compound; space group; system; functional; computed band gap [eV]
ordered Hf₁.₅Ti₁.₅Ni₂Zn; No. 107; I4mm order with 44% unlike pairs; PBEsol; 0.00